Calculated properties

SiGe (I-4m2) / WC / average volume per atom: 17 A^3/atom
HfTiSi4 (F222), at 5 GPa / PBE / average volume per atom: 15 A^3/atom
wurtzite AlN (P63mc), +1.2% shear strain between [0001] and [11-20] / HSE06@PBE / theoretical bandgap energy: 5.6 eV; vs measured: unstrained AlN (wurtzite, P63mc): band gap 6.28 eV (300 K)
GeSiC2 (P3m1), P3m1 order with 38% unlike pairs / PBEsol / ΔE relative to the P3m1 ordered structure (25% unlike pairs): -3.815 meV per atom
SnPtS4, two-dimensional (2D) nanosheet, ε_biax = +0.5% in plane / PBE / conduction band minimum below the vacuum level: 4.9 eV
AgCuNiAl (F-43m, cubic) / PBEsol / C44: 86.63 GPa / ν_VRH: 0.413
tetragonal ZrOS (P4/nmm) / LDA / theoretical smallest direct gap: 0.605 eV
PdNiAu2Sn4 (P-3m1, trigonal), (0001) in-plane biaxial strain of -1.2% / PBEsol / a: 4.079 angstrom / cell parameter along the c axis: 10.97 angstrom / crystallographic density Dx: 10.86 g/cm³ / ⟨dNN⟩: 2.657 angstrom / min. Sn–1NN distance: 2.612 angstrom / maximum distance from Sn to its first-shell neighbors: 2.799 angstrom